HSE predicts that SnLiF3 (space group R3m, no. 160) has a calculated band gap E_g of 4.82 eV.

HSE predicts that CdRb2SiSe4 (space group I-42m, no. 121) has a calculated band gap E_g of 3.43 eV.